DFT results

## Os2Ga5Al in Cmm2, temperature: 300
hybrid DFT (HSE06) results
lattice thermal conductivity along c at 300 K by the Boltzmann equation in HSE06: 5.66 W/(m K)

## Ag3PbGe2Si2P6 in Fmm2
DFT (r2SCAN) results
magnetic moment: 0.0 μB/atom

## LaFe6Pd2TlSb24 in Fd-3
DFT (PBEsol) results
formation energy: -0.3 eV/atom

## CsBaP in Pbcn
hybrid DFT (HSE06) results
calculated least direct gap: 1.96 eV
calculated band gap with spin-orbit coupling: 1.96 eV

## AgNiCoO4 in P2/m
HSEsol results
magnetic moment: 0.0 μB/atom

## Cu2OF2 in C2/c
hybrid DFT (HSE06) results
formation energy: -1.4 eV/atom

## Sc3Os2IrGe2B(010) surface in Amm2
DFT (r2SCAN) results
surface energy: 2.1 J/m2

## KSb3S5 in P21/c
r2SCAN+rVV10 results
bulk modulus: 20 GPa